{"formula": "chalcopyrite copper aluminum ditelluride", "xc": "an optimally tuned hybrid (PBE-based)", "tuned short-range exact-exchange mixing parameter [%]": 25.6, "quadratic spread of the Wannier function used to tune the functional [Å²]": 5.20}
{"formula": "BaLuCuS3", "sg": "Cmcm", "xc": "an optimally tuned hybrid (PBE-based)", "tuned short-range exact-exchange mixing parameter [%]": 32.1, "quadratic spread of the Wannier function used to tune the functional [Å²]": 2.41}
{"formula": "La2O2(SO4)", "sg": "C2/c", "xc": "an optimally tuned hybrid (PBE-based)", "tuned short-range exact-exchange mixing parameter [%]": 23.9, "quadratic spread of the Wannier function used to tune the functional [Å²]": 1.68}
{"formula": "Rb2CdZnH2Te2", "sg": "P2_1/m", "xc": "an optimally tuned hybrid (PBE-based)", "tuned short-range exact-exchange mixing parameter [%]": 34.9, "quadratic spread of the Wannier function used to tune the functional [Å²]": 3.32}
{"formula": "Mg2CdZn2S5", "sg": "Pmm2", "xc": "an optimally tuned hybrid (PBE-based)", "tuned short-range exact-exchange mixing parameter [%]": 37.1, "quadratic spread of the Wannier function used to tune the functional [Å²]": 2.39}
{"formula": "Mg5InRhSn11O30", "sg": "Cm", "xc": "an optimally tuned hybrid (PBE-based)", "tuned short-range exact-exchange mixing parameter [%]": 21.2, "quadratic spread of the Wannier function used to tune the functional [Å²]": 3.23}
{"formula": "NaInSnTeSe6", "sg": "C2", "xc": "an optimally tuned hybrid (PBE-based)", "tuned short-range exact-exchange mixing parameter [%]": 22.2, "quadratic spread of the Wannier function used to tune the functional [Å²]": 5.19}
{"formula": "CuAl2PN4", "sg": "Pnma", "xc": "an optimally tuned hybrid (PBE-based)", "tuned short-range exact-exchange mixing parameter [%]": 28.9, "quadratic spread of the Wannier function used to tune the functional [Å²]": 2.75}
{"formula": "Bi3SbS6", "sg": "P2_1/m", "xc": "an optimally tuned hybrid (PBE-based)", "tuned short-range exact-exchange mixing parameter [%]": 18.6, "quadratic spread of the Wannier function used to tune the functional [Å²]": 3.10}
{"formula": "Zn2Ge3O8", "sg": "P4_332", "xc": "an optimally tuned hybrid (PBE-based)", "tuned short-range exact-exchange mixing parameter [%]": 27.3, "quadratic spread of the Wannier function used to tune the functional [Å²]": 0.87}
{"formula": "cation-ordered wurtzite Zn3WN4", "xc": "an optimally tuned hybrid (PBE-based)", "tuned short-range exact-exchange mixing parameter [%]": 17.2, "quadratic spread of the Wannier function used to tune the functional [Å²]": 1.66}
{"formula": "zinc aluminate spinel", "sg": "Fd-3m", "xc": "an optimally tuned hybrid (PBE-based)", "tuned short-range exact-exchange mixing parameter [%]": 33.9, "quadratic spread of the Wannier function used to tune the functional [Å²]": 0.84}
{"formula": "CaMg2Zr3N6", "sg": "Fddd", "xc": "an optimally tuned hybrid (PBE-based)", "tuned short-range exact-exchange mixing parameter [%]": 16.4, "quadratic spread of the Wannier function used to tune the functional [Å²]": 1.92}
{"formula": "cadmium chloride (CdCl2)", "sg": "R-3m", "xc": "an optimally tuned hybrid (PBE-based)", "tuned short-range exact-exchange mixing parameter [%]": 39.8, "quadratic spread of the Wannier function used to tune the functional [Å²]": 1.76}
{"formula": "Rb2K2OCl2", "sg": "I4/mmm", "xc": "an optimally tuned hybrid (PBE-based)", "tuned short-range exact-exchange mixing parameter [%]": 26.4, "quadratic spread of the Wannier function used to tune the functional [Å²]": 1.42}
{"formula": "HgF2·H2O", "sg": "P21/m", "xc": "an optimally tuned hybrid (PBE-based)", "tuned short-range exact-exchange mixing parameter [%]": 38.7, "quadratic spread of the Wannier function used to tune the functional [Å²]": 0.59}